{"formula": "CaH2P2O7 (calcium acid pyrophosphate)", "sg": "No. 15", "xc": "r²SCAN+U, at the ground state's structure", "estimated energy of the trivalent cerium 5d state below the bottom of the conduction band [eV]": 1.79}
{"formula": "HfTaAlC", "sg": "P-6m2", "case": "(20-21) surface", "xc": "DFT (r2SCAN)", "surface energy [J/m^2]": 2.21}
{"formula": "DyHf4N6", "sg": "C2/m", "xc": "DFT (r2SCAN)", "formation energy from the elements [eV atom⁻¹]": -1.85}
{"formula": "CaLuIr4", "sg": "No. 216", "xc": "DFT (r2SCAN)", "modulus of rigidity (G) [GPa]": 80, "modulus of elasticity in tension [GPa]": 213}
{"formula": "Mg2Ag5Al", "sg": "No. 123", "xc": "DFT (r2SCAN)", "calculated density [g/cm3]": 7.43, "signed distance to the hull of all other phases (positive above) [meV atom⁻¹]": 3, "atomization energy per atom [eV atom⁻¹]": 2.81, "density of states at the Fermi energy [per eV per atom]": 0.26}
{"formula": "Ti6ON2", "sg": "No. 136", "xc": "DFT (r2SCAN)", "net magnetic moment μ [μB/atom]": 0.00}
{"formula": "TbNi2Ge2 (116)", "sg": "No. 139", "case": "nonmagnetic calculation", "xc": "DFT (r2SCAN)", "work function [eV]": 4.05}
{"formula": "HfAsS", "sg": "No. 71", "case": "He_i", "xc": "DFT (r2SCAN)", "remark": "in a cell of 12 atoms", "binding energy (BE) of one additional He atom [eV]": -1.88, "relaxation volume Ω_rel of an interstitial helium atom [Å³]": 7.2}
{"formula": "Zr2PI2", "sg": "No. 164", "xc": "r²SCAN+D4", "calculated density [g/cm3]": 5.74, "signed distance to the hull of all other phases (positive above) [meV atom⁻¹]": -46, "density of states at the Fermi energy [per eV per atom]": 0.23}
{"formula": "Er2SiBr2", "sg": "P-3m1", "xc": "r²SCAN+rVV10", "bulk modulus K [GPa]": 30}
{"formula": "Mg2VO3 (10-12)", "sg": "No. 164", "xc": "DFT (r2SCAN)", "adsorption energy of intact H2O (r²SCAN) [eV]": -0.72}
{"formula": "ScV2O6", "sg": "No. 8", "xc": "r²SCAN+U", "net magnetic moment μ [μB/atom]": 0.00}